{"formula": "zinc-blende GaSb", "sg": "F-43m", "case": "Sb on Ga's site, charge 0, atom: Sb with 4 Sb at 2.90 to 2.93 Å, part of the defect", "xc": "r²SCAN ΔSCF", "remark": "such values missed their lab check, which had only other elements; one k-point can split like atoms by about 0.3 eV", "initial-state contribution to the Sb 3d core-level shift relative to the perfect crystal [eV]": 0.48}